According to DD-PBE0 on HSE06 geometries, the (F_i + v_Ge) complex in diamond-cubic Ge (at the measured lattice, charge -1, spin 1, about Cs symmetry, nucleus: Ge with 4 Ge at 2.45 to 2.48 Å, 6.68 Å from the atom with the most spin, mean of 2 alike) (remark: the ground state is unsure; probably depends on the cell's size; the isotropic part lacks core polarization) has an isotropic ⁷³Ge hyperfine constant of -7.02 MHz and an anisotropic ⁷³Ge hyperfine coupling constant b (A∥ = a + 2b) of -0.48 MHz.
At the DD-PBE0 on HSE06 geometries level, Fe on Si's site in zinc-blende SiGe (F-43m) (an ordered alloy, charge -2, spin 2, about Td symmetry, nucleus: Ge with 4 Si at 2.40 Å, 9.09 Å from the atom with the most spin, mean of 12 alike) (remark: the isotropic part lacks core polarization) shows an isotropic ⁷³Ge hyperfine constant of 1.22 MHz and an anisotropic ⁷³Ge hyperfine coupling constant b (A∥ = a + 2b) of -0.02 MHz.
At the DD-PBE0 on HSE06 geometries level, Os_Ge in rutile GeO2 (charge 0, spin 1, about D2h symmetry, nucleus: Ge with 6 O at 1.88 to 1.91 Å, 3.44 Å from the atom with the most spin, mean of 4 alike) (remark: the isotropic part lacks core polarization) shows an isotropic ⁷³Ge hyperfine constant of 1.27 MHz and an anisotropic ⁷³Ge hyperfine coupling constant b (A∥ = a + 2b) of -0.04 MHz.